According to PET-MAD-S 1.6 (machine-learned potential), S7 Se1 Ta4 (Pm, monoclinic) (remark: doubtful: it includes the strain energy of another functional's geometry) has a mixing enthalpy with respect to R3m TaSe2 and R3m TaS2 of 0.801 meV atom⁻¹.